V_O + H near the interface of a-La2O3 on a-SiO2, 3.1 Å from interface 1 on the amorphous La2O3 side by DFT-r2SCAN (remark: one site in one model; shallow levels aren't counted; the passivant doesn't stay bonded at the defect; includes a wider rearrangement of the stack) -> stable charge with the Fermi level at the VBM of amorphous La2O3 3 e, stable charge with the Fermi level at the CBM of amorphous La2O3 -1 e